Pt2GaSi3 [R3m], (0001) surface plane; r2SCAN; E_surf: 1.00 J/m2
zinc uranate [P2/c], (11-1) surface plane; r2SCAN; E_surf: 0.64 J/m2